Computed values

Q: What does DFT (LDA) give for a neutral O vacancy in hexagonal CdH2O2 (-1.6% biaxial strain in the (0001) plane of the ordered structure, 45-atom supercell, referenced to the pure elements) (remark: doubtful: it includes the strain energy of another functional's geometry)?
A: The defect formation energy is 3.72 eV.

Q: What does optB88-vdW give for a neutral native S interstitial in trigonal HfSSe [P3m1] (27-site supercell, all Δμ = 0 relative to the elemental phases) (remark: doubtful: it includes the strain energy of another functional's geometry)?
A: The defect formation energy is 1.93 eV.

Q: What does PW91 give for a neutral Bi vacancy in a sheet of BiSbTe3 (20-atom cell, from the pure elements) (remark: doubtful: it includes the strain energy of another functional's geometry)?
A: The defect formation energy is 1.90 eV.

Q: What does PET-OMat-S (machine-learned potential) give for a neutral In-on-Ga antisite in rhombohedral GaInO3 [R32] (40-site supercell, all Δμ = 0 relative to the elemental phases)?
A: The defect formation energy is 0.65 eV.

Q: What does AM05 give for a neutral In-on-As antisite (site 4 of 5) in monoclinic As5In6P [Cm] (36-site supercell, all Δμ = 0 relative to the elemental phases) (remark: doubtful: it includes the strain energy of another functional's geometry)?
A: The defect formation energy is 2.16 eV.

Task: estimate the SevenNet-l3i5 (machine-learned potential) result for a neutral Au vacancy (next to 6 Au, 2 Pd and 4 Pt) in monoclinic Au2PdPt [P2/m] (32-site supercell, all Δμ = 0 relative to the elemental phases).
Answer: defect formation energy 0.64 eV

Task: estimate the PET-OMat-S (machine-learned potential) result for the neutral Cu interstitial in rock-salt SnTe (supercell of 32 atoms, under tellurium-rich conditions).
Answer: defect formation energy 0.86 eV

Task: estimate the MACE-MPA-0 (machine-learned potential) result for a neutral Ge vacancy (site 8 of 8) in trigonal Ge2Si [P3m1] (supercell of 36 atoms, under silicon-rich conditions).
Answer: defect formation energy 1.94 eV